Calculated properties

Compound  Space group  System  Theory  Result
Al8AsP3Sb4  C2  -  SevenNet-0 (machine-learned potential)  volume 25.2 A^3/atom
hexagonal IrPd5(11-20) surface  P-6m2  5.5 Å thick film  vdW-DF3-opt2  DOS near EF (about ±0.2 eV) 2.034 states/eV per atom
MgCd2STe2  P3m1  -  DFT (r2SCAN)  directionally averaged hole effective mass (harmonic mean) 0.318 mₑ
L12 PtNi3  Pm-3m  Be-for-Ni substitution, 1 of 24 replaced  DFT (PBEsol)  ΔE_sub -0.81 eV